Calculated properties

Within r2SCAN+rVV10, a Cl atom (in CH3AlCl; bonded to Al, and to Si of the surface) of reacted AlMe2Cl (split into CH3AlCl (on Si) and CH3 (on Si)) on bare Si(111), with adatoms and rest atoms (2×2) (coverage 0.65 per nm²) (remark: the real surface's full reconstruction is left out; other products may be lower) is found to have a Cl–Al bond length of 2.46 Å, a Cl(adsorbate)-Si(surface) bond distance of 2.24 Å and a z − z(top heavy atom of the adsorbate-free surface) of 0.9 Å.